Simulation summary

## trigonal Ga2InN2As (#156)
DFT-PBEsol results
elastic tensor component C33: 211.7 GPa
elastic tensor component C44: 43.96 GPa
Drude plasma energy ħω_p averaged over directions: 2.348 eV
in-plane Drude plasma frequency: 2.717 eV
ħω_p,c: 1.336 eV
direction-averaged ρλ: 54.17 10⁻¹⁶ Ω m²